First-principles data

Compound & Symmetry & System & Theory & Remark & Result \\
\hline
orthorhombic Ca$_2$CdSbBi & Cmc2$_1$ & - & r2SCAN & - & aggregate shear-wave velocity V$_S$ 2.017 km s⁻¹; Debye temperature from elastic wave velocities 213.1 K \\
cubic SnTi$_4$Te$_8$ & F$\bar{4}$3m & - & LDA & - & magnetic moment per atom 0.15 μB per atom \\
Cu3Au-type Pt$_3$Ti & - & Zr$_{Ti}$ center, 25% Zr substitution & PBEsol & - & mean density of states in a window of roughly ±0.4 eV centred on E$_F$ 0.587 states/eV per atom \\
Co4PdPt4Ni4 & I4/m & - & EAM (force field) & - & Voigt–Reuss–Hill shear modulus 54.84 GPa; Hill Young's modulus E$_H$ 151.0 GPa; elastic constant C$_{11}$ 248.4 GPa; elastic constant C$_{12}$ 171.0 GPa; elastic constant C$_{13}$ 186.3 GPa; elastic constant C$_{33}$ 247.2 GPa \\
Cs2KNaAu2As2 & Pm & - & r2SCAN & - & E$_{form}$ -0.57 eV/atom \\
Rb2TiBr4I2 & C2/m & - & r2SCAN & - & E$_{form}$ -1.70 eV/atom \\
tetragonal TaTiSb & I4/mmm & - & r2SCAN & - & E$_{form}$ -0.39 eV/atom \\
hexagonal AcAt$_3$(0001) & P6$_3$/m & 9.8-Å-thick slab & r²SCAN+SOC & doubtful: it includes the strain energy of another functional's geometry & surface formation energy 0.23 J/m² \\
tetragonal PtZnCaGe$_2$ & I$\bar{4}$m2 & - & BEEF-vdW & - & mean density of states in a window of roughly ±0.2 eV centred on E$_F$ 0.336 states/eV per atom \\
orthorhombic Cr$_3$CN & Cmcm & - & PBEsol & - & mean density of states in a window of roughly ±0.2 eV centred on E$_F$ 0.906 states/eV per atom; Voigt–Reuss–Hill shear modulus 144.6 GPa; Hill Young's modulus E$_H$ 381.1 GPa; Voigt-Reuss-Hill Poisson ratio ν$_{VRH}$ 0.318; longitudinal sound velocity v$_l$ (polycrystalline) 8.753 km s⁻¹; aggregate shear-wave velocity V$_S$ 4.521 km s⁻¹ \\
trigonal ReLi$_2$I$_6$ & P$\bar{3}$1m & - & rVV10 & not the ground state & E$_{form}$ -0.86 eV/atom \\
Sr3Pt4Ge2 & C2/m & (001) surface, 8.5 Å film & r2SCAN & - & electron work function 3.62 eV \\
cubic HgLiRb$_2$F$_6$ & Fm$\bar{3}$m & - & r2SCAN & - & calculated band gap 0.00 eV \\
trigonal MoNb$_2$Se$_2$Te$_4$ & P3m1 & P$_{Se}$ center (site 1 of 2), 1 out of 8 & r²SCAN+rVV10 & doubtful: the cells may differ in a second way, such as a distortion that only some of them made, so their differences needn't come from the stated change & mean density of states in a window of roughly ±0.4 eV centred on E$_F$ 0.602 states/eV per atom \\
triclinic Ga$_3$AlMg$_2$S$_4$Se$_4$ & P1 & - & PBEsol & - & E$_{form}$ -0.90 eV/atom \\
hexagonal Zn$_3$Pd$_2$Sc$_3$(10$\bar{1}$0) & P$\bar{6}$2m & 11.9-Å-thick slab & PBEsol & - & mean density of states in a window of roughly ±0.2 eV centred on E$_F$ 0.835 states/eV per atom \\